At the r2SCAN meta-GGA level, an O atom (bonded to 3 In and 1 Zn; 3.10 Å from the defect) at an O vacancy (charge +2; the missing O was bonded to 2 In and 1 Ga; nearest metals Ga at 1.3 Å, In at 2.4 Å, In at 2.5 Å, Zn at 2.9 Å and In at 3.3 Å) in amorphous phase of In-Ga-Zn-O with 10:1:1 cation stoichiometry (remark: such values missed their lab check; a learned potential made the glass; includes a lasting rearrangement of the glass) shows a NQCC C_Q for ¹⁷O of -2.37 MHz and an asymmetry parameter η of the electric field gradient tensor of 0.67.
According to r2SCAN+rVV10 on rescaled rev-vdW-DF2 geometries, the Rh_Al defect in the topmost plane of the Al-terminated (110) surface of Al3Ta (remark: the same calculation in rev-vdW-DF2 missed its lab check on pure metals) has a formation energy of substitutional Rh on the Al site (referenced to the elemental solids) of 0.14 eV and a solute segregation energy (zero at the corresponding site 5.3 Å deep, negative where this site is more stable) of 0.19 eV.
According to r2SCAN meta-GGA, an O atom (bonded to 1 In, 1 Ga and 1 Zn; 3.69 Å from the defect) at interstitial H (charge -1; as H on metal; nearest metals Zn at 1.6 Å, Zn at 1.7 Å, In at 3.1 Å, In at 3.4 Å and Zn at 3.4 Å) in amorphous In-Ga-Zn oxide (In:Ga:Zn = 5:1:6) (remark: not checked against measurements; a learned potential made the glass; usually not the lowest form at this charge; includes a lasting rearrangement of the glass; without the cell's charged background, about 0.2 eV higher per unit of positive charge; with the core hole its sign may differ) has an O 1s binding energy shift without final-state effects, relative to the O average in the defect-free film of -0.12 eV and a change in the atom's initial-state O 1s binding energy on introducing the defect of 0.07 eV.
According to RPBE//rev-vdW-DF2, the reaction HCOOH* → HCOO* + H* on Ru(10-15) precovered with 0.6 cymene per nm² (1.69 nm² cell, cymene: p-cymene) (remark: the search may have missed a lower arrangement of the layer) has a reverse activation energy relative to the separately adsorbed products of 1.95 eV.
According to r2SCAN-D4/SMD//B3LYP-D4, Al–N bond cleavage in Al(OH)2(H2O)-NHAl(OH)2(H2O) (a cluster model of AlN) by H2SO4 in aqueous solution (microsolvated by 3 additional H2O, c(preassociated etchant) = 1 mol/L, entering ligand first adds to the metal center) (remark: this method missed its lab check; includes the metal's uptake of water; the metal may hold too few waters; forms with a further bridge, which can be much lower, were left out) has a Gibbs free energy of the reactant complex relative to the separated reactants at 25 °C of -78.7 kJ/mol, a Gibbs energy of activation Δ‡G for TS1 measured from the isolated reactants (formation of the Al-O bond, 25 °C) of -34.6 kJ/mol, a Gibbs energy of the Al–N cleavage/H-transfer transition state TS2 at 25 °C relative to the reactants at infinite separation of -30.7 kJ/mol and a relative Gibbs energy of the post-reaction complex (25 °C, separated reactants as zero) of -131.0 kJ/mol.
At the TASK level, an N vacancy near the interface of Si3N4 on the polar faces of GaN (0.8 Å into the GaN from interface 2, the N face, (000-1), of GaN against Si3N4, at a site bonded to 3 Ga + 1 Si) (remark: one site in one model; shallow levels aren't counted) shows a lowest-energy charge state with the Fermi level at the GaN valence band edge of 1 e and a stable defect charge state at E_F = E_C of GaN of -3 e.
According to rev-vdW-DF2, atomic F on the Ru/Si-terminated CsCl-type RuSi(110) surface (4 F adatoms per cell (5.5 nm⁻²), the most weakly bound one in its preferred site while the rest remain adsorbed) (remark: metastable, as a structure with another adatom moved lies lower) has a F height above the topmost atoms of the clean surface of 2.07 Å, a nearest-neighbor F–Si distance of 1.65 Å, a distance from F to its nearest F neighbor in the adlayer of 3.28 Å and a Bader effective charge of F of -0.83 e.
According to a mean-field microkinetic model on RPBE//rev-vdW-DF2 (worse than guessing on published processes), PtSi thermal ALD (Pt(CH3)2(CO)2 → Si2H6 pulse sequence) on PtSi(011) (Si-terminated, b < a < c) (doses: 10 Pa for 2 s then 100 Pa for 10 s, with 5 s purges) (remark: this model missed its lab check; growth from the precursor alone may be false; the model has no sink for the precursor's carbon, so any that stays limits growth; saturation is unsure, as dense layers rebuild the surface; no growth of PtSi; that may be false, as this functional puts deposition too far uphill) has a net growth per cycle (GPC) of Pt at 200 °C of 0.00 atoms/nm² and a net growth per cycle (GPC) of Si at 200 °C of 0.00 atoms/nm².
At the RPBE on rescaled r2SCAN geometries level, S bound to the W vacancy in WC (space group P-6m2, #187) (S coordinated by 2 C, vacancy formation energy included, S referenced to S2 gas and removed W to elemental W) (remark: not checked against measurements) shows an energy of solution ΔE_sol (ZPE not included) of 6.18 eV and a solution energy E_sol with r²SCAN ZPE of 6.21 eV.
At the rev-vdW-DF2 level, an ordered monolayer of the alcohol C8H18O (R-OH → RO* + H*, R = octyl, H* on a surface anion) on adsorbate-free hexagonal-phase La2O3(0001) (2-molecule cell, 3.74 molecules/nm²) (remark: not checked against measurements; includes a rearrangement of the surface) shows a monolayer formation energy per molecule from the uncoated substrate and the vapor (negative values favorable) of -1.76 eV and a reaction energy per unit area relative to the uncoated surface and gas-phase molecules (negative = favorable) of -6.6 eV/nm².
At the r2SCAN meta-GGA level, the complex formed by Mg substituting for Ga and Sn substituting for Ga in zinc blende GaAs (charge 0, atom: Mg with 4 As at 2.53 to 2.55 Å, part of the defect) shows a ground-state q_Bader(Mg) of 1.53 e.
According to r2SCAN on r2SCAN+rVV10 geometries, a surface Al atom (bonded to 3 O, and to C of the adsorbate; 0.1 Å below the adsorbate-free surface's top heavy atom) beside reacted ZnEt2 (split into C2H5Zn (on O) and C2H5 (on Al)) on clean amorphous Al2O3 (surface concentration Γ = 0.90 nm⁻²) (remark: one small patch, and a learned potential made the glass; other products may be lower) has a Bader atomic charge q(Al) in the electronic ground state of 2.42 e and a q_Bader(Al) with the core hole (hole charge included) of 2.72 e.
At the r2SCAN+rVV10 level, the etch step (*Ge)2(*GeF)SiF → the surface without it + SiF2(g) (SiF2 leaving, with its neighbour's F) on Si0.5Ge0.5(100)-(2×1) slab with every dimer atom bonded to a single F (starting geometry around one Si atom: Si-F bond of 1.59 Å, Si-Ge bonds of 2.38, 2.39 and 2.46 Å, in a cell of 1.22 nm²) (remark: for the first to leave a perfect terrace; one random arrangement of the alloy) shows a ZPVE correction to the reaction energy to the isolated products of -0.10 eV.
According to r2SCAN meta-GGA, interstitial N in rock salt TaC (space group Fm-3m, #225) (in the lowest-energy configuration along its migration path) (remark: not checked against measurements) has a relaxation volume ΔV_rel of 10.7 Å^3.
According to r2SCAN with a full core hole, an O atom (neighbours Zn at 1.95 Å (which has 4 O), Zn at 1.98 Å (4 O), In at 2.13 Å (5 O), In at 2.28 Å (5 O); 2.48 Å from the defect) at an O vacancy (charge 0; the missing O was bonded to 2 In and 2 Zn; nearest metals Zn at 1.7 Å, In at 1.9 Å, In at 2.3 Å, Zn at 2.3 Å and Zn at 2.9 Å) in a-InZnO (In:Zn = 1:5) (spectrum broadened by 1 eV, photon energies calibrated using the experimental ZnO peak) (remark: not checked against measurements; a learned potential made the glass; it may ionize in a larger cell) has a cross section at the 1st of 2 maxima in the O K-edge NEXAFS spectrum of 1.08 Mb and a σ_abs at O K-edge peak 2 of 2 of 0.45 Mb.
According to HSE06 hybrid DFT, Ca substituting for La in rhombohedral LaAlO3 (most stable geometry for each charge state) (remark: rough, as the host's stress is far from linear; not checked against measurements) has a ΔE_f (q = -1, E_F = E_VBM) at a hydrostatic volume change ΔV/V_0 = -1.5% of -38 meV, a ΔE_f (q = -1, E_F = E_VBM) at a hydrostatic volume change ΔV/V_0 = +1.5% of 34 meV, an E_form(ε_biax = -2%) − E_form(ε_biax = 0), (001) plane, q = -1, E_F = E_V of -119 meV, an E_form(ε_biax = +2%) − E_form(ε_biax = 0), (001) plane, q = -1, E_F = E_V of -10 meV, a strain-induced shift in formation energy for the lowest-energy defect orientation, uniaxial stress along [100], -1% strain, q = -1, E_F = E_VBM of -85 meV and a strain-induced shift in formation energy for the lowest-energy defect orientation, uniaxial stress along [100], +1% strain, q = -1, E_F = E_VBM of -23 meV.
According to HSE06+rVV10 on r2SCAN+rVV10 geometries, single Sr atom on freestanding 1T-TiS2 monolayer with two S vacancies at nearest sites on opposite faces (remark: the same calculation in r2SCAN+rVV10 missed its lab check; includes a lasting relaxation of the sheet; the empty opening is metastable) has a binding strength at the deepest site, measured from the isolated atom (positive if bound) of 4.71 eV, a ΔE_TS for atom permeation, referenced to the gas-phase atom of -2.93 eV, a most favorable site energy, adatom on the perfect sheet as reference of -0.29 eV and a relative energy of the pass-through transition state (zero: adatom on pristine sheet) of 1.49 eV.
According to optB88-vdW on rev-vdW-DF2 geometries, an ordered monolayer of the thiol C6HF5S (R-SH → RS* + ½ H2, R = pentafluorophenyl) on adsorbate-free Cu(100) surface (2-molecule cell, 3.94 molecules/nm²) (remark: this kind of calculation missed its lab check; without the metal adatoms that real thiolates bind; such changes were mostly too negative; noisy by about 0.05 eV) has a WF shift vs. uncoated substrate of 0.44 eV.
According to PBEsol on HSE06 geometries, Mn substituting for Si in Si2N2O (space group Cmc21, #36) (charge -2, spin 5/2, about C1 symmetry, nucleus: Si with 1 O at 1.64 Å and 3 N at 1.64 to 1.75 Å, 3.0 Å from the atom with the most spin) has a Voronoi spin population of the atom of 0.017 electrons.
At the level of a mean-field microkinetic model on optB88-vdW//rev-vdW-DF2 (worse than guessing on published processes), thermal ALD of ZrSi2 on ZrSi2(021) with Si termination (lattice axes c < a < b), Zr(N(CH3)2)4 then Si2H6 (doses: 10 Pa for 2 s then 100 Pa for 10 s, with 5 s purges) (remark: this model missed its lab check; growth from the precursor alone may be false; the model has no sink for the precursor's carbon, so any that stays limits growth; unlimited, CVD-like growth from an endless supply of gas, with solid C favoured; the precursor alone deposits more if its residues can form a compound; not yet steady) shows a net growth per cycle (GPC) of Si at 300 °C of 7.5 atoms/nm², a net growth per cycle (GPC) of Zr at 300 °C of 3.8 atoms/nm², a net growth per cycle (GPC) of Si at 400 °C of 2.6 atoms/nm² and a net growth per cycle (GPC) of Zr at 400 °C of 1.3 atoms/nm².
At the r2SCAN+rVV10 on rev-vdW-DF2 geometries level, an ordered monolayer of the carboxylic acid C9H18O2 (R-COOH → RCOO* + ½ H2, R = octyl) on uncoated TiC(100) substrate (2-molecule cell, 4.29 molecules/nm²) (remark: this kind of calculation missed its lab check; such changes were mostly too negative) shows a WF shift vs. uncoated substrate of -0.49 eV.
According to PBEsol on r2SCAN geometries, magnesium interstitial in amorphous Ir45Ta55 (initial guess: largest voids, structure relaxed, mean across sites) (remark: the same calculation in r2SCAN missed its lab check; a learned potential made the glass; single hops understate the barrier to diffusion) has a lowest single-hop migration barrier of 1.56 eV.
At the HSE06 on r2SCAN geometries level, an In atom (bonded to 6 O; 2.79 Å from the defect) at interstitial H (charge +1; as a hydroxyl; nearest metals In at 2.3 Å, In at 2.5 Å, In at 2.6 Å, Zn at 2.7 Å and In at 2.8 Å) in amorphous phase of In-Ga-Zn-O with 3:2:1 cation stoichiometry (remark: such values missed their lab check, which had only other elements; a learned potential made the glass) shows a nuclear quadrupole interaction constant C_Q(¹¹⁵In) of 241 MHz.
According to HSE06-D3(BJ)//r2SCAN+rVV10, the reaction O-H* + SiH2I2 → O-SiH2I* + HI (first ligand exchange) on amorphous InGaZnO4 with 6.9 × 10¹⁴ OH groups/cm² (cell area 1.16 nm²) (remark: one patch of a glass that a learned potential made) has a calculated energy gap of the unreacted thin slab including surface states of 3.01 eV, an energy of the slab's highest occupied state with respect to vacuum prior to reaction of -6.69 eV, a slab LUMO energy relative to vacuum before the reaction step of -3.68 eV, a calculated thin-slab band gap with surface states for the product surface after any gaseous product has desorbed of 2.94 eV, a slab HOMO energy vs. vacuum after reaction (any gas-phase product removed) of -6.89 eV and a slab LUMO energy relative to vacuum after the reaction step (any gaseous product removed) of -3.95 eV.